| Compound | Space group | Case | Theory | Density of states within about 0.2 eV of the Fermi energy [states/eV per atom] |
|---|---|---|---|---|
| Au4Al | I4/m | - | DFT (PBEsol) | 0.289 |
| Hf2Ni2Zn3 | C2/m | (001) surface, 11.6 Å film | TASK | 0.453 |